r²SCAN gives CoPd3Ni2Si3 in I-4m2 a mass density of 7.527 g/cm^3, a nearest-neighbor distance averaged over all atoms of 2.394 Å, a length of lattice vector a of 3.926 Å, a c-axis length of 16.60 Å and an average Pd-site bond length (4 nearest neighbors) of 2.401 Å.

GGA-PBEsol gives TiSi$_{3}$O$_{8}$ in R$\bar{3}$m (R$\bar{3}$m ordering, 38% unlike pairs) a mass density of 1.920 g/cm^3, a nearest-neighbor distance averaged over all atoms of 1.637 Å, a length of lattice vector a of 5.382 Å and a c-axis length of 53.80 Å.

GGA-PBEsol predicts that SnCdSe$_{2}$ in R$\bar{3}$m has a mass density of 6.666 g/cm^3, a nearest-neighbor distance averaged over all atoms of 2.864 Å, a length of lattice vector a of 4.122 Å and an average Cd-site bond length (6 nearest neighbors) of 2.833 Å.

GGA-PBEsol gives W3Nb in Cmmm a mass density of 16.64 g/cm^3, a nearest-neighbor distance averaged over all atoms of 2.726 Å, a length of lattice vector a of 3.173 Å, a b-axis length of 4.495 Å, a c-axis length of 9.016 Å and an average Nb-site bond length (8 nearest neighbors) of 2.773 Å.